DFT results

Compound & Case & Functional & Remark & Result \\
\hline
Si₃Ge (P-4m2) with a substitutional C concentration of 7.5×10²⁰/cm³ (2.08% of Si lattice sites) & ordered alloy, periodic array of neutral dopants, site beside 4 Si, at the undoped r2SCAN lattice, site symmetry -42m, no spin-orbit coupling & r2SCAN meta-GGA & not checked against measurements; another form is close in energy, and other methods may prefer it & host-band free-carrier count per dopant 0.00 \\
gaseous BeF2⁺ & doublet, cation of: beryllium difluoride & ωB97X-D3(BJ) & - & Hirshfeld charge q(Be) 0.92 e; Hirshfeld charge per F atom 0.04 e; Hirshfeld spin population on the Be atom -0.01; Hirshfeld ρ_s per F atom 0.51 \\
a-InGaZnO₄ at a low density of 4.75 g/cm³ & In atom (bonded to 4 O; to 5 O without the defect; 2.29 Å from the defect) at an O vacancy (charge 0; the missing O was bonded to 2 In and 1 Ga; nearest metals Ga at 1.4 Å, In at 1.7 Å, In at 2.3 Å, Ga at 3.3 Å and Zn at 3.8 Å) & HSE06 on r2SCAN geometries & such values missed their lab check, which had only other elements; a learned potential made the glass & C_Q (e²qQ/h) of ¹¹⁵In -350 MHz \\
chlorinated monoclinic HfO2(-111), with 9.2 Cl per nm² & reaction Hf(N2H4)2* + 4 Cl* → Hf vacancy + HfCl4(N2H4)2(g) at a top Hf atom (originally bonded to 4 O and 3 Cl), 1.31 nm² cell & HSE06-D3(BJ)//r2SCAN+rVV10 & not checked against measurements; includes the strain of a crowded layer; may include a rearrangement of the surface & energy required for desorption of the etch product 2.48 eV \\
N₂H₄ on W(110) & - & optB88-vdW//rev-vdW-DF2 & the same calculation in rev-vdW-DF2 missed its lab check on binding energies & harmonic Gibbs free energy of adsorption at 10 Pa and 200 °C -0.50 eV; harmonic Gibbs free energy of adsorption at 10 Pa and 300 °C -0.24 eV; harmonic Gibbs free energy of adsorption at 10 Pa and 400 °C 0.02 eV \\
elementary step CCN* + * → C2* + N* on Ru(101̄5) & - & optB88-vdW//rev-vdW-DF2 & not checked against measurements & ΔE_r (each adsorbed species calculated separately) -0.89 eV \\
the reaction SiHI3* → SiHI2* + I* on Si-terminated MnP-type RhSi(011) (axes b < a < c) & - & harmonic transition-state theory on r2SCAN+rVV10//rev-vdW-DF2 & the same calculation in rev-vdW-DF2 missed its lab check on barriers; no saddle was found on the path & log10 of the reverse reaction rate per site in s⁻¹ at unit coverages and 300 °C -3.4; log10 of the reactive uptake coefficient per gas-surface collision at T = 300 °C 0.0 \\
scission of surface-bound Mo(PF₂)(PF₃)₂ into surface-bound Mo(PF₂)(PF₃) and PF₃ on Mo(110) & - & optB88-vdW//rev-vdW-DF2 & the same calculation in rev-vdW-DF2 missed its lab check; further bonds break past the saddle & reaction barrier measured from the adsorbed reactant 0.38 eV \\